DFT results

Formula, Symmetry, System, Method, Remark, Result
alpha-Ta2C, No. 164, "neutral interstitial Ta, 27-atom simulation cell, C-rich chemical potentials", DFT-PBE, doubtful: it includes the strain energy of another functional's geometry, E_f 11.1 eV
NbAsP, No. 12, "(100)-oriented surface, 11.9 Å thick layer", DFT-PBEsol, -, surface energy γ 2.4 J m⁻²
NiCu2, No. 71, -, DFT-r2SCAN, -, average Fermi velocity 5.083 10⁵ m/s
CuAl2S4, No. 160, "freestanding sheet, number of layers: 1", PBE+D3(BJ), -, electronic density of states near the Fermi level (within about 0.2 eV) 0.345 states/eV per atom
GeBi2Te4, -, "P substituting for Te (next to 3 Bi) in a sheet, 1 in 16", DFT-PBE, -, substitutional energy 1.0 eV
pyrochroite H2MnO2, P-3m1, "sheet, 3 layers", DFT-HSE06, not the ground state, calculated band gap E_g 2.0 eV
CdCoF4, No. 65, "(010)-oriented surface, 3.5 Å thick layer", DFT-PBEsol, -, ⟨d_NN⟩ 2.069 Å; slab thickness d between the centres of the outermost atoms 2.374 Å; shortest interatomic distance 2.040 Å
MoW2O9, No. 65, -, DFT-PBE, -, Voigt–Reuss–Hill shear modulus 109.9 GPa; E_VRH 271.8 GPa; frequency of the highest optical mode at Γ in the computed cell 935.3 1/cm; ν_VRH 0.236; longitudinal sound velocity v_l (polycrystalline) 7.601 km s⁻¹; v_t (polycrystal) 4.468 km s⁻¹
YTiGe, No. 129, "neutral Y on the Ti site, pure-element reservoirs, 24-atom supercell", DFT-PBEsol, -, E_f 0.9 eV
Ni2PI, No. 8, -, DFT-PBE, -, electronic density of states near the Fermi level (within about 0.2 eV) 0.666 states/eV per atom; average Fermi velocity 3.619 10⁵ m/s
Sn3Si3Ge2, No. 8, -, SCAN, -, electronic density of states near the Fermi level (within about 0.4 eV) 0.137 states/eV per atom; ΔE_mix vs. Cm Sn3Ge5 and Cm Sn3Si5 18.08 meV per atom
Cu3AgBr4, No. 215, -, AM05, -, bulk modulus B_0 42 GPa
MgZn3S4, No. 215, -, DFT (LDA), -, formation energy -1.1 eV/atom
TiNbO4, No. 119, "(100)-oriented surface, 5.9 Å thick layer", DFT (LDA), -, net magnetization 0.0 μB/atom
Pt2CuAl, No. 123, "neutral vacancy on the Pt sublattice, pure-element reservoirs, 32-atom supercell", DFT-PBE, -, E_f 1.9 eV
PdNiSi2, No. 11, "(010)-oriented surface, 6.8 Å thick layer", DFT-r2SCAN, doubtful: it includes the strain energy of another functional's geometry, surface energy γ 1.6 J m⁻²